First-principles data

Task: estimate the DFT-r2SCAN result for N segregated at the Σ7 (213̄0)[0001] symmetric tilt grain boundary in hcp Ru (1 solute atom per 0.61 nm²) (remark: only its sign was checked against measurements; a lower, rearranged form isn't counted; the host has moments that may be an artifact).
Answer: Rice-Wang change in the work of separation per solute atom (negative if embrittling) (solute left where the cleavage finds it) -0.55 eV and change in the work of separation per area (solute left where the cleavage finds it) -0.14 J/m²

Task: estimate the DFT-r2SCAN result for Mg at the Σ5 (210)/[001] symmetric tilt GB in body-centred cubic Mo (1 solute atom per 0.89 nm²) (remark: only its sign was checked against measurements).
Answer: Rice-Wang change in the work of separation per solute atom (negative if embrittling) (solute at its most stable site on either fracture surface) -1.61 eV and change in the work of separation per area (solute at its most stable site on either fracture surface) -0.29 J/m²

Task: estimate the RPBE result for P at the Σ5 (001) twist grain boundary in fcc Cu (one solute atom per 0.64 nm²) (remark: only its sign in r2SCAN was checked against measurements).
Answer: Rice-Wang change in the work of separation per solute atom (negative if embrittling) (solute left where the cleavage finds it) -0.33 eV